LaMoN3 in C2/c / r2SCAN meta-GGA / ρ_calc: 5.63 g cm⁻³ / decomposition energy (negative if stable): -10 meV/atom / cohesive energy: 5.89 eV per atom
Cu2TiO4 in P21/c / r2SCAN meta-GGA / ρ_calc: 5.02 g cm⁻³ / cohesive energy: 5.19 eV per atom
TiGa3Si2 in P4/mbm / r2SCAN meta-GGA / ρ_calc: 5.18 g cm⁻³ / decomposition energy (negative if stable): 314 meV/atom / cohesive energy: 3.72 eV per atom / DOS at the Fermi level: 0.33 per eV per atom
bismuth platinum oxide (BiPtO₄) in C2 / r²SCAN+rVV10 / ρ_calc: 10.03 g cm⁻³ / decomposition energy (negative if stable): 76 meV/atom / cohesive energy: 4.27 eV per atom / DOS at the Fermi level: 0.22 per eV per atom
Ir2SnB in Pmmn / r2SCAN meta-GGA / ρ_calc: 14.66 g cm⁻³ / decomposition energy (negative if stable): 51 meV/atom / cohesive energy: 6.17 eV per atom / DOS at the Fermi level: 0.32 per eV per atom
intermetallic Cs₂Au₂Sn in P4₂/mmc / r2SCAN meta-GGA / ρ_calc: 6.07 g cm⁻³ / decomposition energy (negative if stable): 170 meV/atom / cohesive energy: 2.53 eV per atom / DOS at the Fermi level: 0.27 per eV per atom
Mg2Zr in I4/mmm / r2SCAN meta-GGA / ρ_calc: 3.40 g cm⁻³ / cohesive energy: 3.03 eV per atom / DOS at the Fermi level: 0.532 per eV per atom
platinum diantimonide in Pnnm, spin-paired calculation / r²SCAN+rVV10 / ρ_calc: 10.31 g cm⁻³ / cohesive energy: 4.42 eV per atom / DOS at the Fermi level: 0.168 per eV per atom; vs measured: PtSb2 (Pa-3): density 10.964 g/cm³ (300 K)
CrNb5O6 in I4/mmm / r2SCAN meta-GGA / ρ_calc: 7.01 g cm⁻³ / cohesive energy: 6.53 eV per atom / DOS at the Fermi level: 0.296 per eV per atom
strontium silver selenide (SrAg₂Se₂) in I4₁/amd / r2SCAN meta-GGA / ρ_calc: 5.78 g cm⁻³ / decomposition energy (negative if stable): 38 meV/atom / cohesive energy: 3.51 eV per atom
yttrium iron boride (YFeB) in P4/nmm / r2SCAN meta-GGA / ρ_calc: 5.41 g cm⁻³ / decomposition energy (negative if stable): 14 meV/atom / cohesive energy: 5.31 eV per atom / DOS at the Fermi level: 0.58 per eV per atom
LiBe3O2(BO3) in P21 / r2SCAN meta-GGA / ρ_calc: 2.80 g cm⁻³ / decomposition energy (negative if stable): 81 meV/atom / cohesive energy: 6.07 eV per atom
bismuth ruthenium tantalum oxide (BiRuTaO₇) in P2₁ / r²SCAN+rVV10 / ρ_calc: 7.52 g cm⁻³ / decomposition energy (negative if stable): 85 meV/atom / cohesive energy: 5.53 eV per atom
yttrium copper antimonide (YCu₃Sb₃) in P4/nmm / r²SCAN+rVV10 / ρ_calc: 7.19 g cm⁻³ / decomposition energy (negative if stable): 236 meV/atom / cohesive energy: 3.76 eV per atom / DOS at the Fermi level: 0.37 per eV per atom
molybdenum pentoxide in C2/c / r²SCAN+U / ρ_calc: 4.26 g cm⁻³
Cu2ZnGeS4 in P-42m / r2SCAN meta-GGA / ρ_calc: 4.41 g cm⁻³ / decomposition energy (negative if stable): 14 meV/atom / cohesive energy: 3.67 eV per atom; vs measured: Cu2ZnGeS4 (tetragonal): density 4.3561 g/cm³ (calculated from X-ray cell)
BaNiAlSi2 in P4/nmm / r2SCAN meta-GGA / ρ_calc: 4.57 g cm⁻³ / decomposition energy (negative if stable): 154 meV/atom / cohesive energy: 4.32 eV per atom / DOS at the Fermi level: 0.30 per eV per atom
aluminum titanium nitride (AlTi₂N₃) in P4/mmm / r2SCAN meta-GGA / ρ_calc: 4.97 g cm⁻³ / decomposition energy (negative if stable): 187 meV/atom / cohesive energy: 6.21 eV per atom / DOS at the Fermi level: 0.28 per eV per atom
gadolinium titanium oxide (GdTiO₃) in Cmcm / r²SCAN+U / ρ_calc: 7.28 g cm⁻³ / decomposition energy (negative if stable): 20 meV/atom
aluminum niobium oxide (AlNbO₃) in P-6m2 / r2SCAN meta-GGA / ρ_calc: 5.47 g cm⁻³ / decomposition energy (negative if stable): 19 meV/atom / cohesive energy: 6.64 eV per atom
gadolinium zirconium oxide (GdZrO₄) in P-1 / r2SCAN meta-GGA / ρ_calc: 6.67 g cm⁻³ / decomposition energy (negative if stable): 79 meV/atom / cohesive energy: 6.89 eV per atom
tin selenide in R3m, spin-paired calculation / r²SCAN+rVV10 / ρ_calc: 6.07 g cm⁻³ / cohesive energy: 3.52 eV per atom; vs measured: SnSe (Pnma): cohesive energy 619 kJ/mol (heats of formation); SnSe (orthorhombic, Pnma): density 6.179 g/cm³ (300 K)
SnMo3SiN5 in P-62m / r²SCAN+rVV10 / ρ_calc: 7.35 g cm⁻³ / decomposition energy (negative if stable): 365 meV/atom / cohesive energy: 5.43 eV per atom / DOS at the Fermi level: 0.52 per eV per atom
Bi3GaSe6 in P3m1 / r²SCAN+rVV10 / ρ_calc: 6.89 g cm⁻³ / decomposition energy (negative if stable): 42 meV/atom / cohesive energy: 3.15 eV per atom
Mg₅I₂O₁₂ in R-3 / r2SCAN meta-GGA / ρ_calc: 4.68 g cm⁻³ / decomposition energy (negative if stable): -46 meV/atom / cohesive energy: 4.14 eV per atom
lanthanum gold carbide (LaAu₃C₃) in P-1 / r2SCAN meta-GGA / ρ_calc: 10.82 g cm⁻³ / decomposition energy (negative if stable): 102 meV/atom / cohesive energy: 5.63 eV per atom / DOS at the Fermi level: 0.23 per eV per atom
Cu₃AgPO₂ in P1 / r²SCAN+rVV10 / ρ_calc: 6.69 g cm⁻³ / decomposition energy (negative if stable): 94 meV/atom / cohesive energy: 4.33 eV per atom / DOS at the Fermi level: 0.17 per eV per atom
AlGeBi in P1 / r²SCAN+rVV10 / ρ_calc: 6.73 g cm⁻³ / decomposition energy (negative if stable): 55 meV/atom / cohesive energy: 3.40 eV per atom / DOS at the Fermi level: 0.21 per eV per atom
CsCl-type VMn, spin-paired calculation / r2SCAN meta-GGA / ρ_calc: 7.57 g cm⁻³ / cohesive energy: 4.10 eV per atom / DOS at the Fermi level: 0.24 per eV per atom
PdTiO4 in I41md, no spin / r2SCAN meta-GGA / ρ_calc: 5.72 g cm⁻³ / cohesive energy: 5.22 eV per atom
molybdenum silicide (Mo₇Si₃) in I4/mmm / r2SCAN meta-GGA / ρ_calc: 8.39 g cm⁻³ / decomposition energy (negative if stable): 325 meV/atom / cohesive energy: 5.37 eV per atom / DOS at the Fermi level: 0.62 per eV per atom
PtO(SeO₄) in C2/c / r²SCAN+rVV10 / ρ_calc: 7.57 g cm⁻³ / decomposition energy (negative if stable): 166 meV/atom / cohesive energy: 3.77 eV per atom